{"compound": "hexagonal Zr3RhCu2Al3", "space_group": "P-62m, hexagonal", "system": "point defect Ga_{Al}, 11.1% Ga doping", "method": "HSE06", "DOS within ~0.4 eV of E_F [states/eV per atom]": 0.563}
{"compound": "YWO4", "space_group": "C2/c", "system": "Ti substituting for Y, 1 in 4", "method": "PBEsol", "DOS within ~0.4 eV of E_F [states/eV per atom]": 0.411, "spin polarization around the Fermi energy [%]": 23.14, "total spin moment m_s of the cell [μB]": 2.738, "maximum spin magnetic moment on a single atom [μB]": 0.736}
{"compound": "Lu3TlC", "space_group": "Pm-3m", "method": "AM05", "DOS within ~0.4 eV of E_F [states/eV per atom]": 0.259}
{"compound": "monoclinic Y5ZrN6", "space_group": "C2/m, monoclinic", "system": "point defect B_{N} (site 1 of 2), sublattice concentration 1/18", "method": "optPBE-vdW", "DOS within ~0.4 eV of E_F [states/eV per atom]": 0.150}
{"compound": "monoclinic Zr2Ni4AlSb", "space_group": "C2/m, monoclinic", "method": "HISS", "DOS within ~0.4 eV of E_F [states/eV per atom]": 0.369}
{"compound": "Sc3RuAl2", "space_group": "P4/mmm", "system": "neutral Sc-on-Al antisite, 24-atom cell", "method": "r2SCAN", "DOS within ~0.4 eV of E_F [states/eV per atom]": 0.521}
{"compound": "rhombohedral Ta2W5", "space_group": "R-3m, rhombohedral", "method": "OFR2", "DOS within ~0.4 eV of E_F [states/eV per atom]": 0.418}
{"compound": "cubic RuRh7", "space_group": "Fm-3m, cubic", "system": "neutral point defect v_{Ru}, 32-atom simulation cell", "method": "TASK", "DOS within ~0.4 eV of E_F [states/eV per atom]": 1.181}
{"compound": "tetragonal PdTeI", "space_group": "P42/mmc, tetragonal", "method": "OFR2", "DOS within ~0.4 eV of E_F [states/eV per atom]": 0.500}
{"compound": "orthorhombic Sc4Sb3Te", "space_group": "Cmmm, orthorhombic", "system": "neutral point defect B_{i}, 32-atom simulation cell", "method": "WC", "DOS within ~0.4 eV of E_F [states/eV per atom]": 0.404}
{"compound": "Zn25Cd2", "space_group": "P1", "system": "middle pair", "method": "r2SCAN+D3(BJ)+SOC", "DOS within ~0.4 eV of E_F [states/eV per atom]": 0.201}
{"compound": "2H-NbSe2", "system": "point defect Cu_{Nb}, sublattice concentration 1/8", "method": "rev-vdW-DF2", "remark": "doubtful: the cells may differ in a second way, such as a distortion that only some of them made, so their differences needn't come from the stated change", "DOS within ~0.4 eV of E_F [states/eV per atom]": 0.588}
{"compound": "hexagonal Hf3GaN2", "space_group": "P63/mmc, hexagonal", "system": "point defect C_{N}, sublattice concentration 1/16", "method": "r2SCAN", "DOS within ~0.4 eV of E_F [states/eV per atom]": 0.361}
{"compound": "tetragonal Y4AuAl3", "space_group": "P4/mmm, tetragonal", "system": "neutral point defect v_{Y} (14-fold site), 32-atom simulation cell", "method": "HISS", "DOS within ~0.4 eV of E_F [states/eV per atom]": 0.390}
{"compound": "tetragonal AgGa6Sn", "space_group": "P4/mmm, tetragonal", "system": "point defect Cu_{Ag}, sublattice concentration 1/4", "method": "HSE06", "DOS within ~0.4 eV of E_F [states/eV per atom]": 0.323}
{"compound": "hexagonal La5Sn3O", "space_group": "P63/mcm, hexagonal", "system": "point defect Si_{Sn}, sublattice concentration 1/12", "method": "PBEsol", "DOS within ~0.4 eV of E_F [states/eV per atom]": 0.705}